First-principles data

## low-density a-InGaZnO₄ (ρ = 5.24 g/cm³), Ga atom (bonded to 4 O; 3.10 Å from the defect) at interstitial H (charge -1; as a hydroxyl; nearest metals Ga at 2.4 Å, Zn at 2.5 Å, Ga at 3.1 Å, Ga at 3.6 Å and Zn at 3.6 Å)
r2SCAN meta-GGA results
remark: not checked against measurements; a learned potential made the glass; it may ionize in a larger cell; metals trap two of the electrons, and in HSE06 such forms are almost never as stable as charge +1; includes a lasting rearrangement of the glass; without the cell's charged background, about 0.2 eV higher per unit of positive charge; with the core hole its sign may differ
initial-state Ga 1s binding energy relative to the average for gallium in the defect-free film: -0.10 eV
initial-state Ga 1s core-level shift (CLS) from the same atom's binding energy in the pristine structure: -0.08 eV